First-principles data

According to r²SCAN + Kubo-Greenwood on PBEsol geometries, Ru randomly substituted for Al in Al in Fm-3m (2.9 per 100 lattice sites, atoms at rest, averaged over directions) has a residual resistivity of 14.9 μΩ cm and a residual resistivity per defect concentration of 5.2 μΩ cm per % of sites.
At the RPBE on r²SCAN geometries level, vacancy-assisted yttrium migration in rhodium silicide RhSi in Pnma (on Rh's site, paired with a vacancy of Rh, axes b < a < c) (remark: not checked against measurements; may not be converged with the cell's size; the host rearranges differently round the pair and the lone vacancy) shows a solute-vacancy binding energy (positive if they attract) of 1.38 eV.